Task: estimate the r2SCAN result for the (001) LaSbO3 surface (space group #11).
Answer: surface energy 0.22 J/m2

Task: estimate the r2SCAN result for the (10-1) surface of Fe3Al3Sn2 (space group P-1).
Answer: surface energy 1.02 J/m2

Q: What does r2SCAN give for a (010) slab of Na6UMo4O18 (sodium uranium molybdenum oxide) (space group #2)?
A: The surface energy is 0.36 J/m2.

Q: What does r2SCAN give for a (110) slab of Co2ZnSi (cobalt zinc silicide) (space group #225)?
A: The surface energy is 1.81 J/m2.

Task: estimate the r²SCAN+rVV10 result for the (001) surface of Ag2SiS3 (space group P21/c).
Answer: surface energy 0.36 J/m2

Q: What does r2SCAN give for a (010) slab of MnFe4Ga intermetallic (space group #2)?
A: The surface energy is 1.98 J/m2.

Task: estimate the r²SCAN+rVV10 result for the (12-1) AsN9 surface (space group #14).
Answer: surface energy 0.17 J/m2

Task: estimate the r²SCAN+rVV10 result for a (105) slab of LiHg2AlSe4 (lithium mercury aluminum selenide) (space group #82).
Answer: surface energy 0.50 J/m2

Q: What does r2SCAN give for a (110) slab of La3InO6 (lanthanum indium oxide) (space group #36)?
A: The surface energy is 0.80 J/m2.

Q: What does r2SCAN give for a (201) slab of ScPdGa intermetallic (space group #62)?
A: The surface energy is 1.42 J/m2.

Task: estimate the r2SCAN result for the (100) Ag4TeO5 surface (space group #15) (remark: may be polar).
Answer: surface energy 0.57 J/m2

Task: estimate the r²SCAN+rVV10 result for the (001) KSbSe2 surface (space group #2).
Answer: surface energy 0.26 J/m2

Task: estimate the r2SCAN result for the (011) surface of Ti3SiC (space group Cmcm).
Answer: surface energy 2.30 J/m2

Q: What does r2SCAN give for the (10-10) surface of Cu2GaAlO4 (space group P-3m1)?
A: The surface energy is 0.97 J/m2.

Task: estimate the r2SCAN result for a (010) slab of Hf7TaO16 (hafnium tantalum oxide) (space group #1).
Answer: surface energy 1.36 J/m2

Task: estimate the r2SCAN result for a (130) slab of CaMg2Pt intermetallic (space group #63).
Answer: surface energy 0.82 J/m2

Task: estimate the LDA result for a (210) slab of Mo3Al2C (molybdenum aluminum carbide) (space group #213).
Answer: surface energy 2.65 J/m2

Q: What does r²SCAN+U+rVV10 give for the (11-1) CuAs2O6 surface (space group #12)?
A: The surface energy is 1.19 J/m2.

Task: estimate the r²SCAN+rVV10 result for a (010) slab of Ba2NbN3 (barium niobium nitride) (space group #15).
Answer: surface energy 0.67 J/m2

Q: What does r2SCAN give for a (110) slab of LuRh2Tl intermetallic (space group #225)?
A: The surface energy is 1.33 J/m2.

Q: What does r2SCAN give for the (21-30) surface of RbInMo6Se6 (space group P-6) (remark: perhaps lowered by a distortion)?
A: The surface energy is 0.19 J/m2.

Task: estimate the r2SCAN result for the (20-1) surface of Cu2ZnSiTe2S2 (space group C2).
Answer: surface energy 0.49 J/m2

Task: estimate the r²SCAN+rVV10 result for a (201) slab of BiMg2O2(AsO4) (space group #63).
Answer: surface energy 1.05 J/m2

Q: What does r²SCAN+rVV10 give for the (211) surface of Nb3Rh (space group Pm-3n)?
A: The surface energy is 2.94 J/m2.

Q: What does r2SCAN give for a (301) slab of NbW8 intermetallic (space group #139)?
A: The surface energy is 3.43 J/m2.

Task: estimate the r²SCAN+rVV10 result for the (010) wurtz-stannite Li2CdGeS4 surface.
Answer: surface energy 0.36 J/m2

Task: estimate the r2SCAN result for a (100) slab of HfSnSe (hafnium tin selenide) (space group #129).
Answer: surface energy 0.47 J/m2

Q: What does r2SCAN give for the (3-2-12) surface of Zr3Pt4 (space group R-3)?
A: The surface energy is 1.73 J/m2.

Q: What does r2SCAN give for a (101) slab of Ti2Ga5 intermetallic (space group #127)?
A: The surface energy is 1.53 J/m2.

Task: estimate the r2SCAN result for the (30-31) WC-type chromium monocarbide surface (spin-restricted).
Answer: surface energy 3.32 J/m2

Q: What does r2SCAN give for a (001) slab of Ba3Cu2O6 (barium copper oxide) (space group #139)?
A: The surface energy is 0.40 J/m2.

Task: estimate the r2SCAN result for a (11-26) slab of Ti3N (titanium nitride) (space group #167).
Answer: surface energy 2.40 J/m2